First-principles data

| Formula | Space group | System | Method | Remark | Result |
|---|---|---|---|---|---|
| bare (0001) face of ruthenium | - | (ethylcyclopentadienyl)(pyrrolyl)ruthenium adsorbed on a full inhibitor layer of (dimethylamino)trimethylsilane (bound by SiMe3(NMe2) → SiC5H14N* + ½ H2; 1.9 per nm²), less one molecule per cell,, 1.57 nm² surface unit cell | transition-state theory on r²SCAN+rVV10 | not checked against measurements; with estimated vibrations | Arrhenius activation energy of molecular desorption (250 °C) 2.28 eV; log10 of the prefactor of molecular desorption in s⁻¹ (250 °C) 18.1; log10 of the rate constant of molecular desorption in s⁻¹ (150 °C) -9.1; log10 of the rate constant of molecular desorption in s⁻¹ (250 °C) -3.9; log10 of the rate constant of molecular desorption in s⁻¹ (350 °C) -0.3 |
| reactant complex (RC) for the insertion reaction Nb(CH₃)₃Cl₂ + SiH₂ → Nb(SiH₂Cl)(CH₃)₃Cl in the gas phase | - | spin-zero state | ωB97M-V//ωB97X-D3(BJ) | not checked against measurements | enthalpy at 298 K relative to the separated reactants -92.0 kJ/mol |
| reaction [Fe(H₂O)₆]³⁺ + CH₂N₅⁻ ⇌ [Fe(CH₃N₅)(OH)(H₂O)₄]²⁺ + H₂O in aqueous solution | - | ligand, in any protonation state: 5-aminotetrazolate | r²SCAN-D4/SMD//B3LYP-D4 with no outer waters | the same calculation in ωB97M-V/SMD missed its lab check; the method's mean absolute error on like measurements is 8.8 log units | log10 of the binding constant at 25 °C 20.4 |
| amorphous SiO2 with 4.1 OH per nm², carrying the product of O-H* + Mo(PhEt)2 → O-Mo(PhEt)(PhEt·H)* | - | reaction Mo(PhEt)(PhEt·H)* + H2 → MoH(PhEt)* + PhEt·H2, 1.45 nm² surface unit cell | rev-vdW-DF2//r²SCAN+rVV10 | not checked against measurements; a lower path may exist; one patch of a glass that a learned potential made; the precursor's own reaction is doubtful; the slab has a lower form | activation barrier (from the adsorbed state) 0.88 eV; transition-state energy (relative to the separated reactants) 0.81 eV |
| amorphous TiO2 with 4.1 OH per nm² | - | MoCl5 adsorbed on a full inhibitor layer of (dimethylamino)trimethylsilane (bound by SiMe3(NMe2) + H* → SiC3H9* + C2H7N; 3.4 per nm²), less one molecule per cell,, 1.46 nm² cell | HSE06-D3(BJ)//r²SCAN+rVV10 | not checked against measurements; one patch of a glass that a learned potential made | molecular adsorption energy (negative if bound) -1.06 eV |
| Ta(CH₃)(NH₃)Cl₂* → Ta(NH₃)Cl₂* + CH₃* on the N-terminated ε-TaN(10-11) surface | - | - | r²SCAN+rVV10//rev-vdW-DF2 | this method puts whole depositions too far uphill | reaction energy (each species adsorbed separately) -0.48 eV |
| MoSi₂ | No. 139 | off-center Cl on the Mo site | RPBE + defect scattering theory | not checked against measurements; only the initial slope, as a whole at.% may add far less | residual resistivity in the dilute limit (averaged over directions) 123 μΩ cm per at.% |
| the gas-phase reaction B(NEt2)3 → BH(NEt2)2 + EtN=CHMe | - | - | transition-state theory on r²SCAN-D4//PBE0-D3(BJ) | not checked against measurements | log10 of the high-pressure rate constant in s⁻¹ (200 °C) -15.2; log10 of the high-pressure rate constant in s⁻¹ (300 °C) -10.0; log10 of the high-pressure rate constant in s⁻¹ (400 °C) -6.4 |